DFT results

VSr3O4 (Pm-3m) / vdW-DF-C09 / volume: 15.2 Å³/atom